{"formula": "rubidium rhodium sulfide Rb₂Rh₃S₄", "sg": "Fmmm, no. 69", "xc": "DFT-r2SCAN", "hole mass (along b) [m_e]": 1.4, "hole mass (along a) [m_e]": 1.6}
{"formula": "intermetallic YMgPdGa", "sg": "F4̄3m, no. 216", "xc": "DFT-r2SCAN", "formation energy [eV/atom]": -0.7}
{"formula": "lanthanum platinum boride La₂Pt₄B", "sg": "P2₁/m, no. 11", "xc": "DFT-r2SCAN", "electrons per atom (filled shells, B 2p)": 2.4, "band centre from the Fermi level (filled shells, B 2p) [eV]": -4.52}
{"formula": "bixbyite-type Yb₂S₃", "xc": "r2SCAN+rVV10", "mean Bader basin volume (Yb) [Å³]": 14.8, "mean Bader basin volume (S) [Å³]": 30.7}
{"formula": "zinc indium tin fluoride ZnIn₂SnF₆", "sg": "R3̄, no. 148", "xc": "DFT-HSE06", "computed least direct gap [eV]": 2.91, "computed band gap with spin-orbit coupling [eV]": 2.64, "computed least direct gap with spin-orbit coupling [eV]": 2.89}
{"formula": "vanadium nickel phosphide V₃Ni₄P₄", "sg": "Pm, no. 6", "xc": "DFT-r2SCAN", "elastic constant (C11) [GPa]": 275, "elastic constant (C12) [GPa]": 128, "elastic constant (C13) [GPa]": 116, "elastic constant (C22) [GPa]": 270, "elastic constant (C23) [GPa]": 136, "elastic constant (C33) [GPa]": 360}
{"formula": "cerium manganese nitride Ce₂MnN₃", "sg": "Immm, no. 71", "xc": "DFT-r2SCAN", "remark": "metallic, and in good metals electrons carry most of the heat", "bulk over shear modulus": 1.52, "longitudinal sound speed [km/s]": 6.27, "transverse sound speed [km/s]": 3.71, "mean sound speed [km/s]": 4.11, "Debye temperature [K]": 511, "minimum lattice thermal conductivity [W/(m K)]": 1.3}
{"formula": "intermetallic ScIr₅Al₄", "sg": "P4/mmm, no. 123", "xc": "DFT-r2SCAN", "absorption of a small sphere in water (400 to 700 nm) [μm²/μm³]": 17, "absorption of a small sphere in water (700 to 1350 nm) [μm²/μm³]": 7.7}